Computed values

Calculations on tetragonal Ca3YZn4 in P4/mmm (compare: mixture) with PBEsol yield a volume in PBEsol of 23.10 Å³ per atom and a formation energy in PBEsol of -0.250 eV per atom. Calculations on orthorhombic Mn3Ni5 in Cmmm with Meep, on r2SCAN yield a wire-grid extinction ratio at 365 nm of 30.0 dB and a wire-grid transmittance at 365 nm of 71 %. With r²SCAN, we obtain for CaSi2O5 in Pbam a density of 3.84 g/cm³, an energy above competing phases of 141 meV/atom and a cohesive energy of 6.24 eV/atom. Calculations on monoclinic La2Zr3Si4 in P2_1/c with r²SCAN (remark: the magnetic order is undecided) yield a net moment of 0.1 μB per atom. With r2SCAN+rVV10, we obtain for monoclinic LiLa3Ti4O12 in Cm (remark: the magnetic order is undecided) a net moment of 0.0 μB per atom. With r2SCAN+U, we obtain for triclinic Bi2FeGaO6 in P1 a density of 7.96 g/cm³ and an energy above competing phases of 24 meV/atom. Calculations on MgAl2GeN4 in I-42m with r²SCAN yield a shear modulus of 109 GPa and a Young's modulus of 275 GPa. With r2SCAN+rVV10, we obtain for monoclinic HfZrSeS5 in Pm a bulk modulus of 42 GPa. Calculations on LaPt3Si in P4mm with r²SCAN yield a bulk modulus of 156 GPa. Calculations on Zn3In2Te6 in R3 with phonons at Γ and the response to a field (r2SCAN+rVV10) yield a static permittivity, as AMSET was given it of 11.4 and a polar phonon's effective energy of 20 meV. With HSE06, we obtain for trigonal AlSiCN in P3m1 an energy of formation of -0.9 eV per atom. Calculations on GdIrSi3 in I4mm with r²SCAN yield a density of 8.38 g/cm³, an energy above competing phases of -21 meV/atom, a cohesive energy of 5.86 eV/atom and a states at Fermi level of 0.27 per eV per atom.